Calculated properties

Compound, Space group, Case, lab value, Functional, Result
Ga2GeO5, C2/m, -, Ga2GeO5 (Pnnm): density 4.98 g/cm³, HSEsol, calculated direct band gap 4.80 eV; density ρ 5.35 g/cm³; energy relative to competing phases 28 meV/atom
Sc2OS, "R3m, rhombohedral", -, -, r2SCAN meta-GGA, average volume per atom 14.3 Å³/atom
AgGaTe2, I-42d, "temperature: 600, bands: hse06, carriers: electrons, doping: 19", -, "AMSET without the carriers' screening of phonons (r²SCAN's bands fitted to HSE06's, with spin-orbit coupling)", fraction of electron scattering due to polar phonons in the pure crystal at 600 K 90 %; intrinsic electron–polar-phonon scattering rate at 600 K 24.6 per ps; AMSET thermopower at n = 10¹⁹ cm⁻³ and T = 600 K -126 μV K⁻¹
LiBTe2, I-42d, (211) surface, -, r2SCAN meta-GGA, surface energy γ 0.32 J/m^2
bismuth copper sulfide (BiCuS), "P1, triclinic", -, -, r2SCAN meta-GGA, width of the hyperbolic energy window 0.00 eV; CIELAB chroma C*ab 2; lightness L* 73; color coordinate a* 1; yellowness (b*) 2; solar absorptivity of a planar surface 57 %
AuTlGeTe3, "Cmcm, orthorhombic", -, -, HSE06 hybrid DFT, calculated electronic band gap 0.00 eV
ordered CdSn0.5Si0.5As2, "I-4, tetragonal", -, -, HSE06+D3, E_f -0.14 eV per atom
Mg2CdAs2, I41/acd, -, -, r2SCAN meta-GGA, bulk modulus B 54 GPa